Simulation summary

Nb2RuIrO8 in Imm2, +1.5% biaxial strain in the (001) plane, other dimensions held | r2SCAN+SOC | largest local magnetic moment (spin contribution) 0.729 μB | largest orbital moment magnitude on any atom 0.047 μB